Simulation summary

formula; method; shortest bond from adsorbate Rh to surface Rh [Å]; shortest bond from adsorbate I to surface Rh [Å]; Rh-I bond length within the adsorbate [Å]
RhI2* on Rh(111); rev-vdW-DF2; 2.57; 2.66; 2.63